| Crystal | System | Method | Remark | Gibbs free energy of the second intermediate (adduct) relative to the separated reactants at 25 °C [kJ/mol] | Relative Gibbs energy of intermediate 3 (adduct, 25 °C, separated reactants = 0) [kJ/mol] | ΔG‡ of TS4 (Si–N bond scission) measured from the separated reactants at 25 °C [kJ/mol] |
|---|---|---|---|---|---|---|
| H<sub>3</sub>O⁺-promoted hydrolysis of the Si–N bond of the Si3N4 model cluster Si(NH<sub>2</sub>)<sub>2</sub>(OH)-NH<sub>2</sub> in water | 3 further explicit waters, etchant at 1 mol/L, associative path | LC-ωPBE-D3(BJ)/SMD//B3LYP-D4 | this method missed its lab check | -3.8 | -85.7 | -47.0 |